Computed values

crystal & symmetry & system & functional & calculated E$_{gap}$ [eV] \\
\hline
ordered SnSe$_{0.5}$Te$_{0.5}$ & Amm2 & +3% biaxial strain in the (001) plane & PBE0 & 1.21 \\